DFT results

Compound  Case  Method  Bader charge of Si (average) [e]  Bader charge of Zr (average) [e]  Bader charge of Ti (average) [e]  Bader charge of O (average) [e]
Si,Ti co-doped antipolar orthorhombic Pbca ZrO₂ with 3.12% Si and 3.12% Ti on the cation sites  zero pressure, one Zr₃₀SiTiO₆₄ SQS  r2SCAN+rVV10  3.27  2.69  2.35  -1.35